DFT results

At the r2SCAN meta-GGA level, Cu5TeS3 [#62] shows a magnetic moment per atom of 0.00 μB/atom.

At the r2SCAN meta-GGA level, the neutral O vacancy in CuPaO4 (copper protactinium oxide) [#140] shows a net magnetic moment of the vacancy supercell relative to the pristine supercell of 0.67 Bohr magnetons.

According to r2SCAN+rVV10, the (11-20) surface plane of HfTi3S6 (hafnium titanium sulfide) [#148] has an E_surf of 1.00 J/m^2.

According to HSEsol, AuBi5Ag6Cs12Cl36 [#12] has a calculated energy band gap of 0.97 eV.

According to r2SCAN meta-GGA, HfFe2Si2 [I4/mmm] (no spin) has a formation enthalpy of -0.44 eV atom⁻¹.

According to r2SCAN+rVV10, the Pa-Co compound PaCo [#63] has a density of 13.35 g/cm^3, an E_compound − E_competing phases of -3 meV per atom, an atomisation energy per atom of 6.12 eV atom⁻¹ and a density of states at the Fermi level of 1.08 per eV per atom.

According to r2SCAN meta-GGA, Al17Lu4Gd8Si3O45N3 [#1] has a bulk elastic modulus of 188 GPa.

At the r2SCAN meta-GGA level, CsRh3O6 [P41] (remark: the magnetic order is undecided) shows a magnetic moment per atom of 0.12 μB/atom.

According to r2SCAN meta-GGA, GaB4As5 [#82] has a density of 5.32 g/cm^3, an E_compound − E_competing phases of 110 meV per atom and an atomisation energy per atom of 4.27 eV atom⁻¹.

At the r2SCAN meta-GGA level, the (01-18) surface plane of Ni7GaO12 (nickel gallium oxide) [#146] shows an E_surf of 1.54 J/m^2.

According to HSE06 hybrid DFT, CaO [Fm-3m] has a calculated energy band gap of 3.01 eV. When CaO (rocksalt, Fm-3m) is measured, the band gap is 6.9 eV.

According to r2SCAN meta-GGA, the Co-Os-Pt compound Co23OsPt8 [#38] has a volume of 12.1 Å³/atom.